Calculated properties

Crystal & Symmetry & Case & Functional & Remark & Result & observed \\
\hline
BaZrO₃ (barium zirconate) & R3̄, rhombohedral & - & PBEsol & doubtful & mh* (harmonic average over directions) 2.887 m0 & - \\
CuPdSn & I4/mmm, tetragonal & neutral copper-on-tin antisite, 30-atom simulation cell & r²SCAN & - & average nearest-neighbor outward relaxation at the defect site -0.062 angstrom; largest host-atom relaxation distance 0.095 angstrom & - \\
Ti₂V₁₁ & R3̄m, rhombohedral & neutral vacancy on the titanium sublattice, 52-atom supercell, V-rich conditions & r²SCAN+rVV10 & - & formation energy 4.15 eV & - \\
1T-HfS2 & P-3m1 & - & HSE06 & - & computed maximum gap around the Fermi energy 1.854 eV; computed E_LUMO − E_HOMO 1.854 eV & band gap = 1.96 eV (n-type) \\
SrPtPdO6 & P312 & (11-20) surface, 7.8 Å film & PBEsol & - & density of states within about 0.2 eV of the Fermi energy 0.925 states/eV per atom & - \\
As₂In₅PSb₂ (100) & Imm2, orthorhombic & d_slab = 8.8 Å & PBEsol & - & E_vac − E_CBM 3.95 eV & - \\
In4GaBAs6 & Pm & - & r²SCAN & - & density ρ 5.527 g/cm3; mean nearest-neighbour distance 2.417 angstrom; cell parameter a 7.173 angstrom; cell length b 4.106 angstrom; unit-cell parameter c 10.10 angstrom; angle β between the conventional lattice vectors a and c 90.91 ° & - \\
ordered GaSe₀.₅S₀.₅ & Pmn2₁, orthorhombic & selenium-site bismuth (site 1 of 2), sublattice concentration 1/8 & SG4 & - & computed maximum gap around the Fermi energy 0.621 eV; computed E_LUMO − E_HOMO 0.000 eV & - \\
Au₃Cu₂In₃Pd & P6̄2m, hexagonal & - & PBEsol & without LO-TO splitting & ω_max(Γ) 198 cm-1 & - \\
Al₃Ga₃N₇Sc & Cm, monoclinic & - & LDA & doubtful: it includes the strain energy of another functional's geometry & E_form -1.52 eV atom⁻¹ & - \\
La4PSbAs2 & Cmmm & - & r²SCAN & - & density of states within about 0.4 eV of the Fermi energy 0.117 states/eV per atom; La₄PAs₃–La₄PSb₃ mixing energy (Cmmm endmembers as reference) 7.635 meV per atom & - \\
Zr2RuGe2 & P4/mbm & (100) surface, 9.7 Å film & r²SCAN & - & work function Φ 3.97 eV & - \\
Y2FeIrGa4 & Amm2 & - & HSE06 & not the ground state & computed Eg 0.00 eV & - \\
Au₂BiIn₂Sn (112̄0) & R3m, rhombohedral & d_slab = 9.3 Å & HSE06 & - & computed Eg 0.00 eV & - \\
LaP₂Rh₂ & P3₂21, trigonal & neutral phosphorus interstitial, 30-atom cell, μi = μi(pure element) & PBEsol & - & formation energy 1.42 eV & - \\
SrLiTeF & P4/nmm & - & LDA & - & computed Eg 2.51 eV & - \\
cubic Laves phase Co₂Ti & - & titanium-site niobium, sublattice concentration 1/8 & r²SCAN & - & energy of substitution 0.48 eV & - \\
Ga₂In₃P₄Sb (112̄0) & R3m, rhombohedral & d_slab = 4.1 Å & PBEsol & - & VBM depth below vacuum 5.37 eV & - \\
AlPt₄Sc₂Si (010) & Amm2, orthorhombic & d_slab = 8.8 Å & PBEsol & - & surface formation energy 1.96 J/m² & - \\
AlBaCuSi₂ (100) & I4̄m2, tetragonal & d_slab = 6.5 Å & r²SCAN+rVV10 & - & work function Φ 3.70 eV & - \\
BaLa₂MgO₅ & Immm, orthorhombic & barium-site strontium, sublattice concentration 1/5 & r²SCAN & - & cell parameter a 3.902 angstrom; cell length b 6.046 angstrom; unit-cell parameter c 11.89 angstrom; relative change in volume per atom 0.075 % & - \\
BaNi₃ & P6₃/mmc, hexagonal & - & PET-OMat-S (machine-learned potential) & - & lowest zone-centre optic mode frequency (negative when imaginary) 33.32 cm-1 & - \\
AlCu₂Mn Heusler alloy (110) & - & d_slab = 6.2 Å & r²SCAN & doubtful & near-EF spin polarization -1.13 % & - \\
Co₆Fe₅Si & Immm, orthorhombic & - & HSE06 & - & density of states within about 0.4 eV of the Fermi energy 0.118 states/eV per atom; near-EF spin polarization 84.70 %; maximum site-projected spin moment 3.336 μ_B & - \\